r2SCAN meta-GGA gives Sr₂AgAu₄Sb₃ (space group P4̄m2, no. 115) (lattice fixed to that of Ba₂AgAu₄Sb₃) a mean NN distance of 2.917 Å and a mean bond length between the Sr site and its 16 nearest neighbours of 3.683 Å.
HSE06 hybrid DFT predicts that CsYSe₂ (space group R3m, no. 160) (lattice fixed to that of CsScSe₂) has a mean NN distance of 2.977 Å and a mean bond length between the Y site and its 6 nearest neighbours of 2.825 Å.
r2SCAN meta-GGA gives alpha-TiAu (+2.25% shear deformation between [110] and [001]) a mean NN distance of 2.695 Å, a minimum distance from Ti to its nearest neighbors of 2.695 Å and a longest Ti–X distance (X = first-shell neighbor) of 3.326 Å.
r2SCAN meta-GGA predicts that Ta4ZnGeC2 (space group P-6m2) (on the lattice of V4ZnGeC2) has a mean NN distance of 2.204 Å and a mean bond length between the Ta site and its 3 nearest neighbours of 2.085 Å.
r2SCAN meta-GGA gives CaLu₂Ru (space group P4/mmm, no. 123) (lattice fixed to that of CaY₂Ru) a mean NN distance of 3.044 Å and a mean bond length between the Lu site and its 9 nearest neighbours of 3.178 Å.
DFT (PBEsol) predicts that InAl₄N₂As₃ (space group R3m, no. 160) (lattice fixed to that of InAl₄N₂P₃) has a mean NN distance of 2.102 Å and a mean bond length between the As site and its 4 nearest neighbours of 2.348 Å.
r2SCAN meta-GGA gives Pb₂ZnSnS₄ (space group Pmm2, no. 25) (lattice fixed to that of Pb₂CdSnS₄) a mean NN distance of 2.710 Å and a mean bond length between the Zn site and its 6 nearest neighbours of 2.791 Å.
r2SCAN meta-GGA gives Zr2InN (space group P63/mmc) (+1.5% uniaxial strain along [0001], other dimensions held) a mean NN distance of 2.500 Å, a minimum distance from In to its nearest neighbors of 3.155 Å and a longest In–X distance (X = first-shell neighbor) of 3.292 Å.
HSE06 hybrid DFT predicts that Mg2Zn3S4Te (space group R3m) (+1.5% biaxial strain in the (0001) plane, other dimensions held) has a mean NN distance of 2.421 Å, a minimum distance from Te to its nearest neighbors of 2.682 Å and a longest Te–X distance (X = first-shell neighbor) of 2.793 Å.
r2SCAN meta-GGA gives In₃Al₃NP₅ (space group P3m1, no. 156) (uniaxially strained by +1.5% along [11̄00], zero transverse strain) a mean NN distance of 2.347 Å, a minimum distance from N to its nearest neighbors of 2.173 Å and a longest N–X distance (X = first-shell neighbor) of 2.368 Å.
r2SCAN meta-GGA gives 2H-Ag (+0.75% shear deformation between [112̄0] and [0001]) a mean NN distance of 2.886 Å, a minimum distance from Ag to its nearest neighbors of 2.886 Å and a longest Ag–X distance (X = first-shell neighbor) of 2.929 Å.
r2SCAN meta-GGA gives gamma''-NbNi₃ (uniaxially strained by +2% along [001], zero transverse strain) a mean NN distance of 2.550 Å, a minimum distance from Ni to its nearest neighbors of 2.550 Å and a longest Ni–X distance (X = first-shell neighbor) of 2.613 Å.
HSE06 hybrid DFT predicts that CaZnOSe (space group P6₃mc, no. 186) (lattice fixed to that of CaZnOS) has a mean NN distance of 2.106 Å and a mean bond length between the Se site and its 3 nearest neighbours of 2.408 Å.
r2SCAN meta-GGA predicts that ordered HgS₀.₂₅Te₀.₇₅ (space group Amm2, no. 38) (remark: doubtful: two programs disagree under PBEsol) has a mean NN distance of 2.707 Å and a c-axis lattice parameter of 12.79 Å.
r2SCAN meta-GGA gives Al₂AsBi (space group R3m, no. 160) (lattice fixed to that of Al₂AsSb) a mean NN distance of 2.520 Å and a mean bond length between the Bi site and its 4 nearest neighbours of 2.646 Å.
r2SCAN meta-GGA predicts that TiIrPtAu (space group Pmmm) (on the lattice of TiIrPtNi) has a mean NN distance of 2.643 Å and a mean bond length between the Au site and its 12 nearest neighbours of 2.683 Å.
r2SCAN meta-GGA predicts that Cu₂GeS₂Se (space group Imm2, no. 44) (lattice fixed to that of Cu₂SiS₂Se) has a mean NN distance of 2.249 Å and a mean bond length between the Ge site and its 4 nearest neighbours of 2.316 Å.
r2SCAN meta-GGA predicts that MoW₂ (space group Cmme, no. 67) (lattice fixed to that of TaW₂) has a mean NN distance of 2.771 Å and a mean bond length between the Mo site and its 14 nearest neighbours of 2.961 Å.
r2SCAN meta-GGA gives CsHO (space group Cmc2₁, no. 36) (lattice fixed to that of FrHO) a mean NN distance of 1.672 Å and a mean bond length between the Cs site and its 11 nearest neighbours of 3.227 Å.
r2SCAN meta-GGA gives SnGeO₃ (space group R3m, no. 160) (lattice fixed to that of ZnGeO₃) a mean NN distance of 1.910 Å and a mean bond length between the Sn site and its 3 nearest neighbours of 2.391 Å.
r2SCAN meta-GGA gives NiW₃B₄ (space group Cm, no. 8) (+1.8% shear deformation between [100] and [010]) a mean NN distance of 2.025 Å, a minimum distance from W to its nearest neighbors of 2.257 Å and a longest W–X distance (X = first-shell neighbor) of 2.410 Å.
r2SCAN meta-GGA predicts that In₃Ga₂AsBi₄ (space group Imm2, no. 44) (lattice fixed to that of In₃Ga₂AsSb₄) has a mean NN distance of 2.697 Å and a mean bond length between the Bi site and its 4 nearest neighbours of 2.754 Å.
r2SCAN meta-GGA gives Fe4Ag5 (space group I4/mmm) (on the lattice of Fe4Pt5) a mean NN distance of 2.506 Å and a mean bond length between the Ag site and its 12 nearest neighbours of 2.764 Å.
r2SCAN meta-GGA predicts that ordered CaSe₀.₈Te₀.₂ (space group I4/m, no. 87) (-3% biaxial strain parallel to (001), zero out-of-plane strain) has a mean NN distance of 2.871 Å, a minimum distance from Te to its nearest neighbors of 3.022 Å and a longest Te–X distance (X = first-shell neighbor) of 3.026 Å.